Compound & Symmetry & System & Method & Result \\
\hline
Ti₄MoCo₃ & P4/mmm, tetragonal & Hf incorporated on the Ti sublattice (next to 4 Co, 4 Mo and 6 Ti), on 1 of 16 sublattice sites & DFT (PBEsol) & DOS near E_F (about ±0.4 eV) 1.006 states/eV per atom \\
EuCu2Al & C2/m & - & HISS & DOS near E_F (about ±0.4 eV) 0.375 states/eV per atom; spin polarisation near the Fermi level -1.42 %; largest single-site spin moment (m_max) 6.988 μ_B \\